Computed values

According to r2SCAN with a full core hole, an O atom (neighbours Ga at 1.85 Å (which has 5 O), Zn at 1.94 Å (4 O), In at 2.27 Å (5 O)) in amorphous In-Ga-Zn oxide (In:Ga:Zn = 1:2:1) (defect-free, quenched sample 6, 1 eV broadening, energy scale calibrated to ZnO's measured peak) (remark: not checked against measurements; a learned potential made the glass) has an O K-edge XAS peak cross-section (1st of 2 peaks) of 0.91 Mb and an O K-edge absorption cross section at the 2nd of 2 peaks of 0.94 Mb.
At the DFT-LDA level, Hf₀.₂₅Zr₀.₇₅O₂ (polar orthorhombic Pca2₁) doped with Ba on 3.12% of the cation sublattice and charge-balanced by vacancies on 1.56% of O sites (σ = 0, single SQS configuration, Zr₂₄Hf₇BaO₆₃) (remark: not checked against measurements) shows a mean electronic dielectric constant of 5.40.
At the r2SCAN meta-GGA level, a Zn atom (bonded to 4 O; 2.45 Å from the defect) at interstitial H (charge -1; as a hydroxyl; nearest metals In at 2.4 Å, Zn at 2.4 Å, In at 2.5 Å, Ga at 2.6 Å and In at 3.1 Å) in amorphous In-Ga-Zn oxide (In:Ga:Zn = 3:2:1) (remark: not checked against measurements; a learned potential made the glass; metals trap two of the electrons, and in HSE06 such forms are almost never as stable as charge +1; without the cell's charged background, about 0.2 eV higher per unit of positive charge; with the core hole its sign may differ) shows a Zn 1s binding energy shift in the initial-state approximation, relative to the Zn mean in the pristine film of 0.17 eV and an initial-state Zn 1s core-level binding energy shift relative to the same atom in the defect-free structure of 0.49 eV.
At the CCSD(T)//ωB97X-D3(BJ) level, the dipolar dissociation (DD) channel e⁻ + VF₅ → F⁻ + [VF₄]⁺ + e⁻ (gas phase) (remark: not checked against measurements; some of this molecule's thresholds have a large triples correction) shows a thermochemical reaction threshold ΔE(0 K) of 9.76 eV.
According to rev-vdW-DF2, a bilayer of GaSe-type Ga2SeTe (Se-Ga-Ga-Te from the bottom) on SnSe2 sliding from AbC AbbA to AbC BccB stacking (sites lettered from the bottom, anions in capitals, strained to a common lattice) (remark: not checked against measurements) has a unit cell length a of 3.892 Å.
According to r2SCAN meta-GGA, an O atom (bonded to 4 Zn; to 5 Zn without the defect; 1.77 Å from the defect) at interstitial H (charge +1; as a hydroxyl; nearest metals Zn at 2.5 Å, Zn at 2.5 Å, Zn at 2.6 Å, Zn at 2.8 Å and Zn at 2.9 Å) in a-GaZnO (Ga:Zn = 1:5) (remark: such values missed their lab check; a learned potential made the glass; includes a lasting rearrangement of the glass; the sign means little, as η is near 1) has a ¹⁷O quadrupole coupling constant (C_Q) of 3.58 MHz and an EFG asymmetry parameter η of 0.98.
At the r2SCAN+rVV10 level, tetragonal SrTiO₃(001) with a TiO₂ top layer, initially bare, after 2.5 HF per nm² are adsorbed (cell area 1.21 nm²) (remark: a rebuilt layer, which a real surface needn't reach; from a provisional projection) shows a pre-modification mean ICOHP of the back bonds to O that survive, at surface Sr that becomes bonded to 1 added F of -0.58 eV and an average Sr-O back-bond ICOHP after surface modification (unbroken bonds, surface Sr with 1 added F) of -0.54 eV.
At the r2SCAN+rVV10//rev-vdW-DF2 level, SiHCl₃* → SiCl₃* + H* on Cl-precovered, Si-terminated TaSi₂(10-12) (7.9 Cl/nm²) (A = 1.53 nm²) (remark: the same calculation in rev-vdW-DF2 missed its lab check on clean surfaces' barriers; the surface itself rearranges; counts from the reactant's rearranged layer; the top may be too high, as its layer is in a higher form than the reactant's; may include a further rebuilding of the surface) shows an energy of the activated complex relative to the reactant in the gas phase of 1.49 eV.
At the r2SCAN meta-GGA level, Au_Ti in rutile O₂Ti (net spin moment of 1 μB for the 0 charge state and 0 μB for the -1, metastable (not ground-state) structure at 0 and -1) (remark: one charge is never the lowest (negative U); depends on the cell's size; the host also self-traps holes; a lower state was found; such barriers missed their lab check, and real ones can be far lower) shows a classical activation energy for hole capture at charge -1, from the CC diagram of 0.05 eV and a Marcus activation energy for hole capture by the defect in charge state -1 of 0.06 eV.
At the ωB97X-D3(BJ) level, the product complex for the gas-phase abstraction reaction In(CH₃)₃ + NH₂ → In(CH₂)(CH₃)₂ + NH₃ (S = 1/2) shows an entropy difference ΔS vs. free reactants (298 K, 1 bar) of -131.7 J/(mol K), a length of the extra indium-nitrogen bond connecting the two reaction partners of 2.42 Å, a Mayer bond order of the extra indium–nitrogen bond connecting the two reactant fragments of 0.24, a Hirshfeld fragment charge (first reactant) of -0.08 e and a net spin population (α − β) on the first reactant moiety of 0.99.
According to TASK on r2SCAN geometries, ZnSe (F-43m) with As on 3.12% of the Se sites (6.9×10²⁰ cm⁻³) (periodic array of neutral dopants, at the undoped r2SCAN lattice, no spin-orbit coupling) (remark: the same calculation in HSE06 missed its lab check) has a rigid-band blue shift of the absorption edge of the undoped host at the same hole density of 0.273 eV, an optical effective mass of the undoped host at the same hole concentration in the rigid-band approximation of 0.694 m_e and an unscreened plasma frequency ħω_p (rigid-band model of the undoped host, same hole density) of 1.17 eV.
According to r2SCAN meta-GGA, Al on Si's site next to Zr on Si's site in α-quartz SiO2 in P3221 (net spin 1 μB at charge 0 and 0 μB at charge -1) (remark: the pair isn't bound at some charges; from an extrapolated curve; such barriers missed their lab check, and real ones can be far lower) has a classical electron-capture energy barrier from the crossing of the configuration-coordinate curves, initial charge 0 of 2.28 eV, a classical activation energy for hole capture at charge -1, from the CC diagram of 0.03 eV and a Marcus activation energy for hole capture by the defect in charge state -1 of 0.00 eV.